Calculated properties

Q: What does r²SCAN give for ordered ScTe$_{0.5}$Se$_{0.5}$ in P$\bar{6}$m2, no. 187?
A: The Fermi-level density of states g(E$_F$) in the presence of SOC is 0.59 per eV per atom.

Q: What does r2SCAN+rVV10 give for SnTe$_3$ in P4/mmm, no. 123?
A: The Fermi-level density of states g(E$_F$) in the presence of SOC is 0.46 per eV per atom.

Q: What does r²SCAN give for Pt$_6$ZnSb in P4/mmm, no. 123?
A: The Fermi-level density of states g(E$_F$) in the presence of SOC is 0.44 per eV per atom.

Q: What does r²SCAN give for CoRhZnSn in F-43m?
A: The Fermi-level density of states g(E$_F$) in the presence of SOC is 0.28 per eV per atom.